According to r2SCAN+rVV10, a free-standing (101) slab of tetragonal (P42/nmc) Hf0.5Zr0.5O2 with 5 cation layers (cations ordered in alternating Hf and Zr planes, 5 H2O added to each face of the 45 Å² surface cell, Miller indices for a 3.6 × 3.6 × 5.2 Å cell) (remark: not checked against measurements; it may have no barrier to the lower form; some molecules are loosely bound and turn easily; sensitive to the arrangement of H; only metastable) has a size of the vacuum-level shift from one face to the other of 0.89 eV. According to LDA on r2SCAN+rVV10 geometries, a free-standing (201) slab of antipolar orthorhombic (Pbca) ZrO2 with 8 cation layers (top and bottom surfaces each with 6 H2O added per 75 Å², Miller indices of the 10.1 × 5.3 × 5.1 Å cell) (remark: not checked against measurements; some molecules are loosely bound and turn easily; sensitive to the arrangement of H) has a size of the vacuum-level shift from one face to the other of 0.00 eV.